When Sr-site-substituted SrTiO3 in the perovskite structure (4 Ca per 8 f.u.) (one quasi-random cell, (111) film at +2% biaxial strain, space group P1) is calculated with r2SCAN+rVV10 (remark: not checked against measurements), the average in-plane stress (tensile positive) is 6.5 GPa.